MgZn7Te8 (space group F-43m) | r2SCAN+rVV10 | pressure derivative of the average refractive index (dn/dP): -3.10 10⁻³ per GPa | maximum stress-optic constant C: 31.69 per TPa | maximum acousto-optical figure of merit n⁶p²/(ρv³) for longitudinal sound waves: 9.50 10⁻¹⁵ s³/kg | maximum n⁷p²/(ρv) for Brillouin scattering: 25.0 10⁻⁹ m² s/kg
monoclinic Cu2Be5SiO8 (space group P2/m, monoclinic) | r2SCAN+U | atomic volume: 7.8 A^3/atom
rhombohedral Sr2InO(OH)3 (space group R3m, rhombohedral), gap: G0W0 | the Bethe-Salpeter equation (on r2SCAN's bands, from G0W0's gap) | calculated first bright exciton energy (based on the G0W0 gap): 2.59 eV
MgCuGe (space group F-43m) | DFT-PBEsol | incompressibility: 81 GPa
Al7O3N5 (space group R3m), (10-11) surface | DFT-r2SCAN (remark: may be polar) | surface energy per unit area: 2.37 J/m²
Ca3NdCu2Al2O10 (space group P21) | DFT-r2SCAN | theoretical density: 4.63 g/cm^3 | formation energy with respect to competing phases: 51 meV atom⁻¹ | density of states at the Fermi level: 0.09 per eV per atom
WSe2 (space group P-6m2), carriers: electrons | a thermal average over PBEsol's bands (fitted to HSE06's, with spin-orbit coupling) | m*_cond (electrons, HSE06 bands): 0.410 m_e
rhombohedral CaY4ReIr2AlH24(11-20) slab (space group R3m, rhombohedral) | DFT-r2SCAN | surface energy per unit area: 0.76 J/m²